First-principles data

Compound & System & Functional & Remark & Result \\
\hline
amorphous 2:1:2 indium-gallium-zinc oxide & O atom (neighbours In at 2.07 Å (which has 5 O), In at 2.07 Å (4 O), In at 2.09 Å (6 O); 3.92 Å from the defect) at an O vacancy holding one H (charge 0; as H on metal; the missing O was bonded to 1 In, 1 Ga and 1 Zn; nearest metals Ga at 1.8 Å, Zn at 1.9 Å, In at 2.7 Å, Zn at 3.0 Å and Zn at 3.3 Å) & r2SCAN meta-GGA & not checked against measurements; a learned potential made the glass; it may ionize in a larger cell; this form is never the stable one in HSE06 & one-third of the trace of the ¹⁷O hyperfine tensor -56.6 MHz; ¹⁷O hyperfine tensor eigenvalue closest to zero -47.1 MHz; ¹⁷O hyperfine principal value (intermediate in magnitude) -47.4 MHz; largest-magnitude principal component of the oxygen-17 hyperfine interaction -75.4 MHz \\
amorphous 1:1:2 indium-gallium-zinc oxide & O atom (bonded to 2 In and 2 Zn; 3.29 Å from the defect) at interstitial H (charge +1; as a hydroxyl; nearest metals Zn at 2.3 Å, In at 2.6 Å, In at 2.8 Å, Ga at 2.8 Å and Zn at 3.3 Å) & HSE06 on r²SCAN geometries & such values missed their lab check; a learned potential made the glass & ¹⁷O NMR quadrupolar coupling parameter C_Q 2.66 MHz \\
La atom inserted into amorphous SiOCN containing 11% H & charge state 0, ground-state site in each structural model, averaged over models & r2SCAN meta-GGA & this method missed its lab check; the glass is a bond-switching model; charge or spin leaves the guest in some cells & nearest-neighbour distance from La 2.25 angstrom \\
5-layer stack of BN in Ab Ca Ab Ba Ab stacking & site order: bottom to top, uppercase = anion & r²SCAN+rVV10 & not checked against measurements & E_C(M) − E_vac,top -1.230 eV; fraction of the CBM probability density in layer 1 from the bottom 3 %; fraction of the CBM probability density in layer 2 from the bottom 13 %; fraction of the CBM probability density in layer 3 from the bottom 34 %; fraction of the CBM probability density in layer 4 from the bottom 40 %; fraction of the CBM probability density in layer 5 from the bottom 11 % \\